Relaxed structures from a DFT study of As on In's site at the P core of the 30° Shockley partial in InP (F-43m)

They can include metastable forms and reference structures, such as a clean host or a free molecule. Learned potentials proposed many of the starting structures, and made any amorphous part.

The defect in the dipole's cell (AsIn287P288, charge +1, net moment 1 μB), relaxed in r2SCAN:
576
Lattice="22.3452 -20.4671 0.9988 21.172 20.4671 -0.9253 0 0 16.707" pbc="T T T"
P 13.006 9.761 -0.414
In 15.43 10.62 -0.283
In 29.909 10.652 -0.33
P 15.462 13.186 -0.257
P 17.898 6.384 -0.236
P 25.148 6.374 -0.193
In 20.317 7.226 -0.196
In 27.55 7.227 -0.246
P 20.286 9.781 -0.209
P 27.516 9.78 -0.247
In 22.699 10.628 -0.199
P 22.697 13.184 -0.156
In 17.887 14.039 -0.174
In 25.103 14.037 -0.185
In 25.221 3.821 -0.131
P 17.957 16.599 -0.08
P 25.123 16.59 -0.092
In 20.382 17.47 -0.051
In 22.947 0.415 0.018
In 13.471 -2.985 0.21
In 27.995 -2.991 0.236
P 32.976 -3.758 0.375
In 11.168 -6.54 0.498
In 32.949 -6.343 0.483
P 11.183 -4.026 0.531
P 8.734 -7.276 0.638
In 6.339 -2.997 0.773
In 35.415 -2.934 0.844
P 6.364 -0.441 0.953
In 4.039 0.467 1.025
P 42.937 -0.437 1.101
In 40.542 0.429 1.157
P 35.609 -0.396 1.262
P 4.405 3.002 1.253
In 6.864 3.819 1.311
P 6.927 6.376 1.418
In 35.926 3.902 1.519
P 35.971 6.45 1.56
In 9.379 7.153 1.582
P 11.888 2.919 1.723
P 33.525 3.129 1.694
In 31.148 7.293 1.711
P 31.134 9.837 1.739
In 11.796 10.651 1.654
P 9.878 -0.677 1.847
In 14.301 3.821 1.837
P 14.245 6.375 1.753
P 28.767 6.388 1.834
In 16.67 7.224 1.841
P 16.653 9.782 1.816
In 26.308 10.62 1.849
P 19.185 2.972 1.944
In 28.826 3.83 1.901
P 21.525 6.37 1.9
In 23.936 7.218 1.896
P 23.901 9.773 1.887
In 19.073 10.631 1.877
P 19.088 13.19 1.917
P 26.294 13.172 1.89
In 21.503 14.044 1.94
P 31.271 -0.461 1.993
P 26.433 2.965 1.958
In 21.6 3.815 1.965
P 21.556 16.602 2.036
In 23.967 17.47 2.017
P 16.859 -0.421 2.077
P 24.18 -0.447 2.101
In 12.161 0.403 2.067
In 19.288 0.42 2.079
In 26.577 0.411 2.076
P 21.929 -3.838 2.246
P 19.521 -17.479 2.295
In 21.933 -16.617 2.25
P 22.005 -14.06 2.335
In 24.423 -13.213 2.341
P 19.584 -7.232 2.346
In 21.997 -6.393 2.329
P 14.665 -3.789 2.341
In 17.075 -2.969 2.26
In 24.343 -2.999 2.26
In 33.509 0.662 2.328
In 17.203 -13.179 2.398
P 24.446 -10.654 2.367
P 17.201 -10.625 2.424
In 19.612 -9.787 2.371
In 26.868 -9.817 2.412
P 26.858 -7.256 2.377
In 14.732 -6.359 2.422
P 29.234 -3.853 2.353
In 31.65 -2.966 2.397
P 31.737 -10.727 2.545
In 29.281 -6.413 2.454
In 12.376 -9.804 2.572
P 12.352 -7.255 2.617
P 34.164 -7.236 2.596
In 9.944 -3.139 2.572
In 7.521 -6.45 2.739
In 36.596 -6.409 2.82
P 7.535 -3.907 2.811
P 36.656 -3.845 2.912
In 7.767 0.416 2.924
In 39.102 -3.01 3.015
P 2.944 -0.438 3.129
P 39.362 -0.459 3.235
In 0.56 0.437 3.169
In 36.978 0.383 3.334
P 8.115 2.929 3.402
P 37.097 2.966 3.567
In 10.574 3.714 3.748
P 10.586 6.297 3.72
In 34.777 7.284 3.667
In 32.381 3.993 3.812
P 32.351 6.518 3.802
In 13.001 7.204 3.824
P 13.007 9.778 3.765
In 29.927 10.652 3.844
P 17.891 6.375 3.942
In 27.558 7.234 3.925
P 27.526 9.788 3.927
In 15.431 10.631 3.895
P 15.455 13.196 3.921
P 15.531 2.969 3.954
P 30.043 2.965 3.97
In 17.955 3.82 4.015
In 25.224 3.817 4.04
P 25.156 6.373 3.981
In 20.31 7.222 3.981
P 20.286 9.779 3.967
In 22.7 10.631 3.977
P 22.709 13.19 4.019
In 17.88 14.039 4.009
In 25.118 14.048 3.991
In 30.127 0.387 4.122
P 22.822 2.966 4.058
P 17.939 16.598 4.111
P 25.173 16.608 4.08
In 20.36 17.464 4.134
P 27.744 -0.462 4.197
P 20.557 -0.435 4.155
In 15.655 0.421 4.184
In 22.962 0.414 4.169
P 23.124 -17.473 4.337
In 25.548 -16.612 4.345
P 18.302 -3.829 4.342
In 20.708 -2.985 4.32
P 13.223 -0.432 4.296
In 18.317 -16.617 4.394
P 25.631 -14.056 4.434
In 20.8 -13.204 4.429
P 23.21 -7.245 4.425
In 18.371 -6.383 4.43
P 25.566 -3.854 4.367
In 27.985 -3.007 4.414
P 18.388 -14.055 4.473
In 28.06 -13.218 4.498
P 28.095 -10.656 4.511
P 20.813 -10.645 4.458
In 15.998 -9.773 4.517
In 23.23 -9.802 4.452
P 15.962 -7.218 4.494
In 25.63 -6.41 4.454
P 32.989 -3.741 4.542
In 13.471 -2.977 4.455
P 13.602 -10.642 4.627
In 30.528 -9.824 4.613
P 30.538 -7.245 4.558
In 11.117 -6.375 4.697
In 32.953 -6.329 4.653
P 11.072 -3.794 4.748
P 8.733 -7.265 4.814
In 6.417 -3.013 4.938
In 35.454 -2.978 5.011
P 6.676 -0.452 5.081
In 33.594 0.656 5.138
In 4.251 0.429 5.173
P 42.87 -0.443 5.306
In 40.487 0.434 5.37
P 4.434 2.984 5.422
P 35.836 -0.473 5.467
In 6.873 3.819 5.479
P 6.932 6.379 5.59
In 35.957 3.913 5.671
P 35.98 6.459 5.743
In 9.366 7.197 5.777
In 11.797 10.665 5.832
P 11.843 2.882 5.913
P 33.574 3.105 5.869
P 14.234 6.357 5.933
In 31.145 7.297 5.91
P 31.133 9.838 5.925
In 14.276 3.794 6.015
In 28.823 3.831 6.036
P 28.764 6.389 6.008
In 16.661 7.216 6.017
P 16.651 9.776 5.99
In 26.312 10.623 6.023
P 19.199 2.977 6.11
P 26.431 2.965 6.133
In 21.609 3.823 6.135
P 21.533 6.377 6.073
In 23.943 7.222 6.066
P 23.905 9.777 6.061
In 19.073 10.625 6.053
P 19.093 13.185 6.091
P 26.298 13.176 6.07
In 21.508 14.043 6.113
P 16.975 -0.436 6.225
P 31.481 -0.387 6.2
In 19.369 0.426 6.234
P 21.566 16.602 6.202
In 23.977 17.475 6.178
P 24.164 -0.447 6.279
In 26.558 0.411 6.272
In 21.923 -16.611 6.431
P 21.923 -3.836 6.422
In 17.103 -2.985 6.429
In 24.337 -2.998 6.436
P 19.51 -17.475 6.472
P 22.002 -14.054 6.512
In 24.42 -13.2 6.52
P 24.45 -10.643 6.544
In 19.612 -9.783 6.549
P 19.578 -7.228 6.524
In 21.993 -6.391 6.506
P 14.711 -3.85 6.512
P 29.263 -3.832 6.524
In 12.105 0.393 6.516
In 17.209 -13.168 6.572
P 17.198 -10.613 6.606
In 26.875 -9.806 6.592
P 26.87 -7.244 6.554
In 14.759 -6.404 6.598
In 29.296 -6.4 6.628
In 31.679 -2.92 6.565
P 31.733 -10.695 6.73
In 12.378 -9.821 6.715
P 12.366 -7.278 6.722
P 34.162 -7.225 6.772
In 7.528 -6.454 6.922
In 36.596 -6.411 7.01
P 7.526 -3.908 7.024
In 9.924 -3.103 6.957
P 36.648 -3.849 7.115
In 39.087 -2.995 7.205
P 2.984 -0.43 7.229
In 0.595 0.439 7.296
In 7.674 0.441 7.279
P 39.31 -0.441 7.463
In 36.93 0.469 7.571
P 8.09 2.963 7.591
P 9.939 -0.623 7.757
P 37.104 3.019 7.754
In 34.767 7.301 7.844
In 10.563 3.739 7.93
P 10.581 6.316 7.899
P 13.009 9.785 7.94
In 32.37 3.91 7.954
P 32.363 6.461 7.976
In 13.001 7.213 7.998
In 29.912 10.65 8.022
P 15.57 2.98 8.117
P 30.012 3.003 8.144
P 17.904 6.391 8.115
In 27.553 7.227 8.1
P 20.289 9.786 8.144
P 27.518 9.781 8.104
In 15.437 10.628 8.071
P 15.468 13.19 8.098
In 30.203 0.46 8.235
P 22.825 2.969 8.232
In 17.983 3.841 8.181
In 25.226 3.824 8.213
P 25.151 6.377 8.158
In 20.322 7.231 8.156
In 22.703 10.631 8.154
P 22.701 13.187 8.197
In 17.892 14.04 8.181
In 25.108 14.037 8.168
P 20.566 -0.432 8.347
In 15.871 0.446 8.329
P 17.962 16.6 8.276
P 25.13 16.591 8.258
In 20.386 17.47 8.307
P 13.536 -0.482 8.445
P 27.814 -0.441 8.355
In 22.964 0.416 8.353
P 23.134 -17.472 8.506
In 25.559 -16.614 8.51
P 18.301 -3.83 8.532
P 25.58 -3.839 8.539
In 20.709 -2.984 8.502
In 18.338 -16.603 8.578
P 25.633 -14.057 8.604
P 18.394 -14.044 8.65
In 20.806 -13.196 8.608
P 20.82 -10.638 8.633
In 23.236 -9.795 8.63
P 23.217 -7.236 8.599
In 18.366 -6.385 8.614
In 25.637 -6.398 8.628
In 13.552 -3.035 8.629
In 28.001 -2.992 8.58
In 28.064 -13.227 8.674
P 28.095 -10.661 8.691
In 15.986 -9.773 8.705
P 15.953 -7.216 8.701
P 30.532 -7.244 8.742
P 32.97 -3.751 8.723
P 13.576 -10.612 8.816
In 30.524 -9.823 8.805
In 32.949 -6.34 8.835
In 11.179 -6.557 8.857
P 11.231 -4.042 8.887
P 8.741 -7.278 8.992
In 6.349 -3.011 9.121
In 35.412 -2.964 9.191
P 6.396 -0.449 9.277
In 4.061 0.466 9.377
P 42.952 -0.439 9.472
In 40.565 0.432 9.524
P 35.653 -0.417 9.619
P 4.41 3.002 9.609
In 6.866 3.824 9.672
P 6.927 6.379 9.781
In 35.962 3.918 9.866
P 35.976 6.46 9.915
P 9.997 -0.622 10.005
P 11.92 2.926 10.049
In 9.371 7.171 9.977
In 11.798 10.654 10.014
P 33.547 3.158 10.073
P 14.257 6.389 10.102
In 31.148 7.306 10.062
P 31.136 9.849 10.097
In 14.329 3.836 10.174
In 28.817 3.844 10.239
P 28.767 6.4 10.187
In 16.681 7.235 10.193
In 23.947 7.232 10.246
P 16.659 9.791 10.17
P 23.912 9.787 10.24
In 19.08 10.636 10.231
In 26.319 10.637 10.2
P 26.313 13.191 10.242
P 19.21 2.984 10.285
P 26.431 2.971 10.309
In 21.618 3.832 10.309
P 21.537 6.385 10.252
P 19.095 13.194 10.272
In 21.51 14.046 10.295
P 31.305 -0.453 10.401
P 17.016 -0.429 10.445
P 24.186 -0.441 10.449
In 19.401 0.436 10.44
In 26.581 0.418 10.421
P 21.566 16.604 10.39
In 23.978 17.471 10.372
In 12.284 0.422 10.458
In 33.543 0.678 10.508
P 19.53 -17.475 10.649
In 21.94 -16.613 10.607
P 21.935 -3.833 10.597
In 17.113 -2.98 10.626
In 24.348 -2.993 10.611
P 22.007 -14.055 10.689
In 17.211 -13.173 10.75
In 24.425 -13.208 10.697
P 24.447 -10.648 10.721
In 19.616 -9.785 10.724
P 19.588 -7.23 10.699
P 26.86 -7.248 10.731
In 22 -6.389 10.681
P 29.24 -3.842 10.706
P 17.204 -10.621 10.779
In 26.87 -9.809 10.769
In 14.748 -6.372 10.803
In 29.284 -6.407 10.809
P 14.707 -3.81 10.76
In 31.664 -2.983 10.763
P 31.735 -10.714 10.917
In 12.376 -9.787 10.935
In 9.976 -3.08 10.873
P 12.354 -7.235 10.992
P 34.165 -7.234 10.951
In 7.54 -6.423 11.089
In 36.599 -6.415 11.176
P 7.571 -3.874 11.158
In 7.831 0.413 11.207
P 36.658 -3.85 11.264
In 39.106 -3.015 11.37
P 2.975 -0.438 11.484
In 0.587 0.437 11.529
P 39.363 -0.461 11.593
In 36.998 0.412 11.679
P 8.143 2.915 11.748
P 37.113 2.981 11.921
In 34.779 7.291 12.021
In 10.614 3.656 12.093
P 10.604 6.253 12.093
P 13.008 9.769 12.121
In 32.347 4.011 12.163
P 32.349 6.53 12.155
In 13.009 7.192 12.179
In 29.934 10.687 12.197
P 15.583 2.999 12.287
P 30.019 2.987 12.325
P 17.908 6.396 12.294
P 25.161 6.388 12.333
In 20.326 7.237 12.336
In 27.561 7.255 12.277
P 20.295 9.792 12.322
P 27.535 9.81 12.281
In 15.432 10.627 12.251
In 22.709 10.641 12.332
P 15.456 13.194 12.278
In 25.129 14.057 12.346
P 22.826 2.975 12.409
In 18 3.847 12.359
In 25.224 3.832 12.39
P 22.719 13.199 12.373
In 17.882 14.037 12.363
P 25.19 16.617 12.431
P 20.596 -0.431 12.537
In 22.988 0.424 12.53
In 30.097 0.422 12.485
In 15.824 0.467 12.498
P 17.942 16.597 12.465
In 20.366 17.462 12.487
P 27.733 -0.458 12.551
P 23.131 -17.472 12.693
In 18.34 -16.61 12.749
In 25.554 -16.615 12.703
P 18.327 -3.835 12.71
P 25.569 -3.847 12.722
In 20.729 -2.983 12.681
P 13.404 -0.331 12.663
P 18.392 -14.05 12.827
P 25.63 -14.057 12.789
In 20.804 -13.2 12.783
P 20.815 -10.641 12.812
In 23.231 -9.798 12.806
P 23.211 -7.24 12.779
In 18.383 -6.389 12.791
In 25.631 -6.404 12.809
In 27.988 -3.004 12.77
In 13.477 -2.915 12.826
In 28.057 -13.219 12.859
P 28.092 -10.656 12.868
In 16.004 -9.78 12.879
P 15.976 -7.228 12.868
P 30.532 -7.243 12.918
P 32.984 -3.759 12.906
P 13.603 -10.635 12.985
In 30.523 -9.821 12.982
In 32.952 -6.349 13.014
In 11.118 -6.285 13.055
P 11.056 -3.68 13.111
P 8.747 -7.225 13.171
In 6.434 -2.994 13.288
In 35.442 -3 13.356
P 6.751 -0.442 13.41
In 4.305 0.423 13.52
P 42.874 -0.444 13.654
In 40.491 0.435 13.725
In 33.549 0.672 13.664
P 35.787 -0.466 13.768
P 4.447 2.979 13.773
In 6.889 3.801 13.833
P 6.938 6.365 13.939
In 35.97 3.917 14.024
P 35.977 6.459 14.096
In 9.376 7.168 14.141
P 33.563 3.136 14.208
In 11.797 10.651 14.19
P 11.947 2.693 14.28
P 14.231 6.324 14.284
In 31.139 7.315 14.263
P 16.648 9.767 14.345
P 31.132 9.856 14.275
In 14.333 3.756 14.372
In 28.802 3.851 14.399
P 21.537 6.382 14.429
P 28.76 6.404 14.361
In 16.657 7.204 14.37
In 23.947 7.229 14.423
P 23.911 9.783 14.417
In 19.07 10.622 14.407
In 26.317 10.635 14.379
P 19.093 13.182 14.445
P 26.308 13.188 14.426
P 31.429 -0.41 14.548
P 19.207 2.983 14.468
P 26.418 2.971 14.485
In 21.617 3.828 14.491
In 21.508 14.043 14.466
In 23.983 17.476 14.53
P 17 -0.431 14.592
P 24.153 -0.446 14.647
As 11.992 0.268 14.58
In 19.39 0.434 14.608
In 26.539 0.418 14.628
P 21.571 16.602 14.555
P 19.515 -17.475 14.831
In 21.929 -16.612 14.787
P 21.929 -3.837 14.786
In 17.112 -2.982 14.783
In 24.341 -2.997 14.796
P 22.001 -14.054 14.867
In 17.212 -13.173 14.929
In 24.418 -13.2 14.874
P 24.447 -10.643 14.897
In 19.614 -9.786 14.906
In 26.871 -9.805 14.947
P 19.584 -7.231 14.886
P 26.867 -7.243 14.909
In 21.997 -6.393 14.864
P 14.712 -3.831 14.865
P 29.257 -3.83 14.883
In 31.681 -2.95 14.937
P 17.203 -10.62 14.964
In 14.757 -6.39 14.954
In 29.292 -6.398 14.987
P 31.736 -10.718 15.084
In 12.375 -9.797 15.063
P 12.358 -7.247 15.066
P 34.163 -7.238 15.13
In 7.535 -6.421 15.28
In 36.593 -6.408 15.363
P 7.531 -3.877 15.384
In 9.897 -2.953 15.353
P 36.64 -3.841 15.468
In 39.083 -2.997 15.555
P 2.999 -0.428 15.565
In 0.605 0.436 15.641
In 7.703 0.391 15.675
P 39.273 -0.438 15.795
In 36.886 0.469 15.932
P 8.085 2.932 15.941
P 37.092 3.017 16.11
P 10.596 6.222 16.228
In 34.764 7.299 16.199
P 9.96 -0.542 16.342
In 10.577 3.608 16.273
In 32.351 3.916 16.326
P 32.357 6.466 16.318
In 12.992 7.183 16.348
P 13.306 -0.375 16.549
P 15.571 2.981 16.493
P 29.995 3.003 16.488
In 17.986 3.834 16.542
In 15.74 0.438 16.613
In 30.162 0.46 16.6
P 22.818 2.967 16.594
P 20.543 -0.433 16.73
P 27.781 -0.444 16.698
P 23.138 -17.475 16.859
In 18.33 -16.608 16.933
In 25.563 -16.617 16.86
P 18.296 -3.826 16.892
P 25.577 -3.844 16.897
In 20.705 -2.985 16.86
P 25.633 -14.06 16.953
P 18.391 -14.05 17.006
In 20.802 -13.201 16.963
In 28.064 -13.234 17.02
P 28.094 -10.667 17.04
P 20.819 -10.643 16.989
In 23.234 -9.799 16.985
P 15.954 -7.218 17.047
P 23.216 -7.241 16.956
In 18.365 -6.382 16.97
In 25.635 -6.402 16.985
In 15.985 -9.776 17.057
P 30.532 -7.249 17.094
P 13.575 -10.613 17.156
In 30.524 -9.827 17.151
